Simulation summary

Formula; Space group; System; Theory; Remark; Result
amorphous In-Ga-Zn oxide (In:Ga:Zn = 4:2:3); -; O atom (bonded to 1 In, 1 Ga and 2 Zn at 1.91 to 2.33 Å), defect-free, quenched sample 4; r2SCAN meta-GGA; "such values missed their lab check; a learned potential made the glass; the sign means little, as η is near 1"; "C_Q(¹⁷O) -2.31 MHz; EFG tensor asymmetry 0.94"
a-InZnO (In:Zn = 1:3); -; "O atom (of a hydroxyl; neighbours Zn at 1.94 Å (which has 4 O), Zn at 1.97 Å (4 O), Zn at 2.09 Å (4 O); H at 1.015 Å; 1.02 Å from the defect) at interstitial H (charge +1; as a hydroxyl; nearest metals Zn at 2.4 Å, Zn at 2.5 Å, Zn at 2.5 Å, Zn at 2.5 Å and In at 2.6 Å)"; r2SCAN ΔSCF; "a learned potential made the glass; without the cell's charged background, about 0.2 eV higher per unit of positive charge"; E_B(O 1s) − ⟨E_B(O 1s, defect-free film)⟩ 1.63 eV
(101) surface of α-cristobalite SiO2 with 4.9 Q³ silanols per nm²; -; "reaction O-Zr(C5H5)(NMe2)2* + H → O-Zr(C5H5)(NMe2)(NMeCH2)* + H2 (hydrogen abstraction by a radical; following O-H* + ZrCp(NMe2)3 → O-Zr(C5H5)(NMe2)2* + HNMe2; the grafted Zr is bonded to one O of the surface), 1.63 nm² supercell"; r2SCAN+rVV10; "not checked against measurements; no other adsorption site was searched"; initial-state adsorption energy ΔE_ads (negative if energetically favourable) -0.08 eV
the reaction NH* → H* + N* on Mo(110) precovered with 7.1 NH per nm²; -; 1.12 nm² cell; rev-vdW-DF2; "this method missed its lab check on clean surfaces' barriers; the layer rearranges into a higher form than its reference, and a lower one may exist; the layer has a lower arrangement that the search missed; the search may have missed a lower arrangement of the layer"; E_a from the adsorbed reactant 1.21 eV
asymmetric 19° (5 2 -7 -16)/(1 5 -6 -17) grain boundary in hcp Ru; -; -; DFT (PBEsol); not checked against measurements; grain boundary energy 2.32 J m⁻²
BaRu2Ge2; Fddd; r2SCAN structure, axes a < b < c; HSE06 + Boltzmann transport with a constant mean free path; not checked against measurements; "transverse orbital magnetoresistance Δρ/ρ at Bλ = 100 T nm (averaged over three axes) 3.5 %; transverse orbital magnetoresistance Δρ/ρ at Bλ = 1000 T nm (averaged over three axes) 110 %; orbital Δρ/ρ (B ∥ I, three-axis average, Bℓ = 100 T nm) 1.8 %; orbital Δρ/ρ (B ∥ I, three-axis average, Bℓ = 1000 T nm) 34 %"
fcc Rh Σ9 (221)[1-10] symmetrical tilt grain boundary with Co impurity; -; one solute per 0.87 nm² of boundary area; RPBE; the same calculation in r2SCAN missed its lab check; energy change on moving the solute from a substitutional site in bulk Rh to the most stable segregation site -0.11 eV
clean NiAl(110) surface; -; S atom (bonded to 2 C, and to Ni of the surface) of intact adsorbed thiophene, adsorbed at an areal density of 1.08/nm²; RPBE ΔSCF on r2SCAN+rVV10 geometries; its lab check passed, but had no case like this; Fermi-referenced S 2p3/2 XPS binding energy calibrated to a single measured peak 163.19 eV
Ag; Fm-3m, #225; unsupported nanowire of diameter 0.47 nm with its axis along [111], made, 7 atoms/cell; PBEsol on rescaled r2SCAN geometries; "this method missed its lab check on elements' work functions; run without spin, though it may be magnetic"; Φ 4.59 eV
Si dangling-bond defect (one Ge, one O and one Si neighbor) after H addition near the boundary between HfO2/SiO2 and Si0.75Ge0.25(001) strained to the Si lattice parameter; -; 0.6 Å deep in Si0.75Ge0.25, from interface 1 at its top (001) face bordering SiO2; r2SCAN meta-GGA; "one site in one model; this method missed its lab check"; "bond length Si-H (q = 0) 1.478 Å; Si-H stretch harmonic vibrational frequency in the 0 charge state 2231 cm^-1; Si-H stretching-mode wavenumber including anharmonicity, charge state 0 2161 cm^-1; harmonic vibrational frequency of the Si-D stretch, charge 0 1605 cm^-1; anharmonic Si-D LVM wavenumber, q = 0 1569 cm^-1"
otherwise H-covered Si(001)-2×1, with one Ge atom in the nearest like top site that isn't bonded to the site; -; reaction SiH2Cl2(g) → SiH2Cl* + Cl* (dissociative adsorption) at the two atoms of one dimer (bare Si and bare Si), 2.36 nm² cell; r2SCAN+rVV10; not checked against measurements; "binding energy before reaction (negative if bound) -0.39 eV; energy of the product relative to the separated reactants -2.33 eV"
amorphous multicomponent oxide with In, Ga and Zn cations in a mole ratio of 1:4:1; -; "In atom (bonded to 5 O; 2.62 Å from the defect) at interstitial H (charge +1; as a hydroxyl; nearest metals Ga at 2.4 Å, Ga at 2.6 Å, In at 2.6 Å, Ga at 2.8 Å and Ga at 2.9 Å)"; r2SCAN meta-GGA; "such values missed their lab check, which had only other elements; a learned potential made the glass; includes a lasting rearrangement of the glass"; "C_Q(¹¹⁵In) 227 MHz; EFG tensor asymmetry 0.38"